Computed values

| formula | space group | theory | result |
|---|---|---|---|
| monoclinic Ba4BiAsI2 | No. 10 | r2SCAN+rVV10 | occupation n_4s per As atom 1.8; occupied As 4s band centre relative to the VBM -8.68 eV; occupation n_4p per As atom 5.0; occupied As 4p band centre relative to the VBM -0.73 eV; occupation n_5p per I atom 5.7; occupied I 5p band centre relative to the VBM -3.93 eV |
| hexagonal La3NiSn3Ge2 | No. 189 | DFT-r2SCAN | occupation n_4p per Ge atom 2.7; occupied Ge 4p band center relative to the Fermi level -2.37 eV |